{"compound": "Fe₃Ir₄Si", "space_group": "No. 139", "method": "DFT (PBEsol)", "DOS within ~0.4 eV of EF [states/eV per atom]": 0.865, "largest local spin magnetic moment μ_spin [μ_B]": 2.772}